DFT results

With r2SCAN + spin-orbit coupling, we obtain for Rb3AgMg2Cl8 (P-3m1) a magnitude of the valence-band spin splitting of 0.00 meV, an α (VB spin splitting) of 0.00 eV Å, a spin-orbit-induced spin splitting in the conduction band of 0.00 meV and a spin-splitting strength α in the conduction band of 0.00 eV Å.
With DFT-r2SCAN, we obtain for Sc3HfGeSi7 (Pmm2) a formation energy of -0.53 eV atom⁻¹.
Calculations on Ba4AlSn3 (Pmm2) with DFT-r2SCAN yield a n(Sn 5p) per atom summed over filled states of 3.6 and a DOS-weighted average of E − E_F over occupied Sn 5p states of -1.76 eV.
With DFT-r2SCAN, we obtain for Ba12Au6In (Im-3) a C11 of 32.5 GPa, a C12 of 7.9 GPa and a C44 of 5.5 GPa.